DFT results

Calculations on InGa2NAs2 (space group Imm2) with DFT-PBEsol yield a lowest optical phonon at the zone centre (negative if imaginary) of 54.11 cm⁻¹.

Calculations on Mg2Ti2Pd (space group I4/mmm) with DFT-HSE06 yield a lowest optical phonon at the zone centre (negative if imaginary) of 95.84 cm⁻¹.

With DFT-HSE06, we obtain for SrAsH (space group P21/m) (under biaxial strain of +1.6% in the (010) plane) a lowest optical phonon at the zone centre (negative if imaginary) of 60.95 cm⁻¹.

Calculations on GaPV2O8 (space group C2/m) with SevenNet-l3i5 (machine-learned potential) yield a lowest optical phonon at the zone centre (negative if imaginary) of 131.9 cm⁻¹.

Calculations on B2 NiMn (space group Pm-3m) (uniaxially strained by +1.6% along [110]) with DFT-HSE06 yield a lowest optical phonon at the zone centre (negative if imaginary) of 244.4 cm⁻¹.

Calculations on RhPt2Ge2 (space group P-3m1) with DFT-HSE06 yield a lowest optical phonon at the zone centre (negative if imaginary) of 50.05 cm⁻¹.

Calculations on CoNiGe4 (space group R-3m) (at p = 2.5 GPa) with MACE-MPA-0 (machine-learned potential) yield a lowest optical phonon at the zone centre (negative if imaginary) of 71.16 cm⁻¹.

Calculations on W2SiP (space group P4mm) with DFT-PBEsol yield a lowest optical phonon at the zone centre (negative if imaginary) of 156.2 cm⁻¹.